First-principles data

crystal  space group  case  theory  remark  result
Y₂PtSi₃  P6/mmm  -  HSEsol  -  mean density of states in a window of roughly ±0.4 eV centred on EF 0.275 states/eV per atom
Nb₆BiSb  Pm3̄  -  MS2  -  mean density of states in a window of roughly ±0.4 eV centred on EF 0.638 states/eV per atom
In₂GeSTe₂  P3m1  neutral Te-site vacancy (VTe) (next to 6 In), periodic cell with 24 atoms  r²SCAN+SOC  -  mean density of states in a window of roughly ±0.4 eV centred on EF 0.282 states/eV per atom
YPdAs₂  C2/m  Ni on the Pd site (NiPd), 1 of 8 replaced  PBEsol  doubtful: this method may have relaxed the cell to another structure than the given one  mean density of states in a window of roughly ±0.4 eV centred on EF 0.630 states/eV per atom
In₂Ga₃Sb₅  F222  As on the Sb site (AsSb) (next to 4 Ga and 2 Sb), 1 of 15 replaced  PBEsol  -  mean density of states in a window of roughly ±0.4 eV centred on EF 0.410 states/eV per atom
Hf₂Ga₅  P4/mbm  -  LDA  -  mean density of states in a window of roughly ±0.4 eV centred on EF 0.483 states/eV per atom
W₃Mo₂Ge₂Si₈  C2/m  In on the Ge site (InGe), 1 of 6 replaced  r2SCAN  -  mean density of states in a window of roughly ±0.4 eV centred on EF 0.168 states/eV per atom
IrGe₄  P3₁21  -  optPBE-vdW  -  mean density of states in a window of roughly ±0.4 eV centred on EF 0.244 states/eV per atom
VPdNi₄  F4̄3m  Co on the Pd site (Co_Pd), 1 of 4 replaced  r2SCAN  doubtful  mean density of states in a window of roughly ±0.4 eV centred on EF 0.941 states/eV per atom; near-EF spin polarization -35.18 %; net μ_spin per cell 4.083 μB; largest local magnetic moment (spin contribution) 1.967 μB
RhNi₃Ag₂  P1  -  HSE06  doubtful: the cells may differ in a second way, such as a distortion that only some of them made, so their differences needn't come from the stated change  mean density of states in a window of roughly ±0.4 eV centred on EF 0.329 states/eV per atom; near-EF spin polarization -26.13 %; largest local magnetic moment (spin contribution) 1.109 μB
rutile vanadium dioxide  P4₂/mnm  -  PBEsol  -  mean density of states in a window of roughly ±0.4 eV centred on EF 0.541 states/eV per atom; near-EF spin polarization 69.65 %; largest local magnetic moment (spin contribution) 0.862 μB
Ca₂Zn₄GeSi₃  C222  Ga on the Si site (GaSi) (5-fold site), 1 of 9 replaced  PBEsol  -  mean density of states in a window of roughly ±0.4 eV centred on EF 0.200 states/eV per atom
Ba₃GaO₅  I4/mcm  neutral Ba-site vacancy (VBa) (8-fold site), periodic cell with 36 atoms  optB88-vdW  -  mean density of states in a window of roughly ±0.4 eV centred on EF 1.199 states/eV per atom
MgYSn₂  I4̄2m  neutral Y-on-Mg antisite (YMg), periodic cell with 32 atoms  LDA  -  mean density of states in a window of roughly ±0.4 eV centred on EF 0.324 states/eV per atom
Co₃Al₄  C2/m  -  LDA  -  mean density of states in a window of roughly ±0.4 eV centred on EF 0.717 states/eV per atom
pentatantalum trisilicide  Fmmm  -  optB86b-vdW  -  mean density of states in a window of roughly ±0.4 eV centred on EF 0.364 states/eV per atom